DFT results

## Zn5Al2S8 [I-4m2]
DFT (PBEsol) results
Debye temperature from elastic wave velocities: 368.2 K

## Al5As4Sb [#119]
DFT (PBEsol) results
Debye temperature from elastic wave velocities: 355.0 K